Simulation summary

Compound	Space group	System	Theory	Lattice thermal conductivity within one 100 nm grain (a) [W/(m K)]	Lattice thermal conductivity within one 100 nm grain (b) [W/(m K)]	Lattice thermal conductivity within one 100 nm grain (c) [W/(m K)]
RbCuO2	#63	300 K	r2SCAN	1.0	1.6	11